DFT results

Compound, System, Theory, E_vac − E_CBM [eV]
indium(II) telluride, "nanosheet, double layer, 180° relative rotation, Te facing a hollow of the other layer", DFT (LDA), 4.20